Simulation summary

Pd7PbBrF15 [#146] / r2SCAN0 (remark: the magnetic order is undecided) / maximum on-site magnetic moment 1.53 μ_B / saturation magnetisation μ_0M_s 0.07 T / energetic preference for ferromagnetism over the lowest-lying alternative ordering -33 meV per magnetic atom
HfCe2O5 [#15] / r2SCAN (remark: the magnetic order is undecided) / maximum on-site magnetic moment 0.89 μ_B / saturation magnetisation μ_0M_s 0.20 T / energetic preference for ferromagnetism over the lowest-lying alternative ordering 0.0 meV per magnetic atom